First-principles data

HSE06 run on CsBeP [C2/m] finished: computed minimum vertical gap between the valence and conduction bands = 2.80 eV, computed band gap including spin-orbit coupling = 2.48 eV
r²SCAN run on Ba₂LaIn₃ [Cmmm] finished: average volume per atom = 36.0 Å3/atom
r2SCAN+rVV10 run on La3CoTe [P63/m] finished: Co quadrupolar coupling constant C_Q (absolute value) = 49.3 MHz, highest Co NQR frequency = 10.6 MHz, Te-site V_zz = -1.05 ×10²¹ V/m², EFG asymmetry parameter η at the Te site = 0.02
r²SCAN run on FeRu3Si2 [P4/mmm] finished: interband ε_2 at 3 eV = 18, interband ε_2 at 5 eV = 8.6
r²SCAN run on CuGaHfSe3 [Cmcm] finished: Ga-site V_zz = 1.28 ×10²¹ V/m², EFG asymmetry parameter η at the Ga site = 0.05, Ga quadrupolar coupling constant C_Q (absolute value) = 5.28 MHz, highest Ga NQR frequency = 2.64 MHz, Cu-site V_zz = -0.65 ×10²¹ V/m², EFG asymmetry parameter η at the Cu site = 0.23
r²SCAN run on TmRhIn [P6̄2m] finished: width of the photon-energy range with hyperbolic dispersion = 0.00 eV, mean imaginary dielectric constant ε₂ due to interband transitions at wavelengths of 800 to 2500 nm = 48
r²SCAN run on Sr₂LuNbO₆ double perovskite finished: 46 component of the elastic stiffness tensor in Voigt notation = 4.6 GPa
r²SCAN run on LaRuIrGa₂ [I4̄m2] finished: density of states at the Fermi level = 0.32 per eV per atom
r²SCAN run on NiGeAs₄ [P2₁/c] finished: partial DOS of Ni 3d states at E_F per eV and Ni atom = 0.33, partial DOS of Ge 4s states at E_F per eV and Ge atom = 0.075, partial DOS of Ge 4p states at E_F per eV and Ge atom = 0.066, partial DOS of As 4s states at E_F per eV and As atom = 0.028, partial DOS of As 4p states at E_F per eV and As atom = 0.22
r²SCAN run on Sr₂PdSn₂ [C2/m] finished: worst-axis ρ_0λ = 46.2 ×10⁻¹⁶ Ω m²
r²SCAN run on Ni₇As [Fm3̄m] finished: magnetization M = 0.49 μB/atom
r²SCAN run on ScZr2B6 [P6/mmm] finished: heat of formation = -1.02 eV per atom
HSE06 run on BaCdOSe [P63mc] finished: computed minimum vertical gap between the valence and conduction bands = 2.66 eV, computed band gap including spin-orbit coupling = 2.53 eV, computed min. direct gap (incl. SOC) = 2.53 eV
r²SCAN run on Ca₅Mg₃ [P4/mmm] (remark: metallic, and in good metals electrons carry most of the heat) finished: Pugh ratio (K/G) = 1.66, compressional wave velocity = 5.07 km s⁻¹, transverse elastic wave velocity v_t = 2.93 km s⁻¹, Debye sound velocity v_D = 3.25 km s⁻¹, Debye temp. = 298 K, minimum phonon thermal conductivity = 0.58 W/mK
r²SCAN run on ordered Ba₀.₂₅Sr₀.₇₅Ag [Pm] finished: nearest-neighbour Ag–Ag distance = 2.88 Å, d_NN(Sr–Ag) = 3.30 Å, d_NN(Ba–Ag) = 3.43 Å
r2SCAN+rVV10 run on C₁₆H₁₈Cs₂N₄O₁₂V₂ [P1̄] finished: Bader partial charge averaged over Cs sites = 0.92 e, Bader partial charge averaged over V sites = 2.21 e, Bader partial charge averaged over C sites = 0.32 e, Bader partial charge averaged over O sites = -1.14 e, Bader partial charge averaged over N sites = -0.88 e, Bader partial charge averaged over H sites = 0.33 e
r2SCAN+rVV10 run on Pb₅CdTe₆ [C2/m] finished: computed min. direct gap (incl. SOC) = 0.36 eV
r2SCAN+rVV10 run on LiAlP₂Se₆ [C2] finished: electron effective mass = 0.94 m0
r²SCAN run on ScTi₂Ir₉ [P4/mmm] finished: colour parameter L* = 81, CIE a* = -2, CIELAB b* = -4, CIE 1976 a,b chroma = 5
r2SCAN+rVV10 run on Cs₂BaSn₂Se₄ [C2/m] finished: Cs-site V_zz = -5.27 ×10²¹ V/m², EFG asymmetry parameter η at the Cs site = 0.84, Cs quadrupolar coupling constant C_Q (absolute value) = 0.437 MHz, highest Cs NQR frequency = 0.087 MHz, Ba-site V_zz = -8.32 ×10²¹ V/m², EFG asymmetry parameter η at the Ba site = 0.30
r²SCAN run on Bi3TiTaO9 [P21] finished: 46 component of the elastic stiffness tensor in Voigt notation = 0.8 GPa
r²SCAN run on Ba₂SrMg₃ [P4/mmm] finished: unscreened Drude plasma frequency ħω_p = 3.70 eV, smallest eigenvalue of the unscreened plasma frequency tensor = 3.38 eV, lowest bulk plasmon energy = 7.67 eV, localised surface plasmon Q factor (−ε_1/ε_2) for 633 nm light = 0.22, total solar absorptance of an opaque surface = 39 %, luminous transmittance T_lum for a 10 nm thin film = 36 %
r²SCAN run on Mg₅Rh₂ [R3̄m] finished: reflectance at a wavelength of 450 nm = 49 %, reflectance at a wavelength of 550 nm = 53 %, reflectance at a wavelength of 633 nm = 59 %, reflectance at a wavelength of 650 nm = 60 %
r²SCAN run on CaIrGa4 [Pmma] finished: unscreened Drude plasma frequency ħω_p = 3.79 eV, smallest eigenvalue of the unscreened plasma frequency tensor = 3.26 eV, lowest bulk plasmon energy = 14.54 eV, total solar absorptance of an opaque surface = 46 %, luminous transmittance T_lum for a 10 nm thin film = 14 %, width of the photon-energy range with hyperbolic dispersion = 0.00 eV